Calculated properties

At the optPBE-vdW level, NbHfSe₄ in P2/m shows a D(E) averaged from about 0.4 eV below to about 0.4 eV above E_F of 0.482 states/eV per atom.